DFT results

Crystal  Symmetry  System  Method  Remark  Result
Cd₂In₂O₅ (cadmium indium oxide)  P6₃/mmc  -  PBE  -  density 6.428 g/cm³; mean distance to the nearest neighbour 2.189 Å; lattice constant a 3.593 Å; lattice constant c 24.70 Å; mean distance from the Cd site to its 4 nearest neighbours 2.216 Å
C15 Co₂Ti  -  -1.5% uniaxial deformation along [001]  PBE  -  density of states at the Fermi level 1.513 states/eV per atom; energy relative to the unstrained cell 1.994 meV/atom; uniaxial stress, positive in tension -3.544 GPa
Zr₃GeO₈  Pmmm  -  r2SCAN+rVV10  doubtful: it includes the strain energy of another functional's geometry  energy of formation -3.24 eV/atom
Mn-Co-Ni compound MnCo₄Ni₃  P4̄m2  -  PBE  doubtful: it includes the strain energy of another functional's geometry  energy of formation -0.01 eV/atom
Al₃As₂P  P3m1  -  GFN1-xTB (tight binding)  -  shear modulus (Hill average) 31.05 GPa; Young's modulus (Hill average) 80.90 GPa; elastic constant C11 117.9 GPa; elastic constant C12 47.86 GPa; elastic constant C13 39.34 GPa; elastic constant C33 125.9 GPa
Y₂Al₃N₅ (yttrium aluminum nitride)  I4/mmm  -  PBEsol  -  density 4.869 g/cm³; mean distance to the nearest neighbour 1.991 Å; lattice constant a 3.243 Å; lattice constant c 21.32 Å; mean distance from the Al site to its 6 nearest neighbours 2.181 Å
Ti-Pt-Pd compound TiPt₂Pd  P4mm  -  PBE  without LO-TO splitting  top optical phonon 260 cm-1
RbLuSe2  R-3m  +3% uniaxial strain along [0001]  PBEsol  -  energy relative to the unstrained cell 5.080 meV/atom; uniaxial stress, positive in tension 1.870 GPa
W-Au compound WAu  Pm3̄m  -  MACE-MPA-0 (machine-learned potential)  -  volume 16.9 Å³/atom
ScB4N5  R3m  -  WC  -  hole mass (harmonic mean over directions) 0.757 m_e
Be₃CdSe₂Te₂  Pm  -  BLYP+D3  -  mean electron mass 0.18 m_e
VAl₃O₆ (vanadium aluminum oxide)  R3  -  mBJ  -  net moment 0.20 μB/atom